Within r2SCAN meta-GGA, an In atom (bonded to 5 O; 3.74 Å from the defect) at an O vacancy holding one H (charge -1; as H on metal; the missing O was bonded to 2 In and 1 Zn; nearest metals In at 1.8 Å, In at 1.8 Å, Zn at 2.0 Å, Ga at 3.0 Å and Ga at 3.4 Å) in amorphous InGaZnO$_{4}$ cooled from the melt at 3 K/ps (remark: not checked against measurements; a learned potential made the glass; metals trap two of the electrons, and in HSE06 such forms are almost never as stable as charge +1; without the cell's charged background, about 0.2 eV higher per unit of positive charge; with the core hole its sign may differ) is found to have an initial-state In 1s binding-energy shift (relative to its element's mean in the defect-free film) of -0.29 eV and an initial-state In 1s binding-energy shift (relative to the same atom without the defect) of -0.09 eV.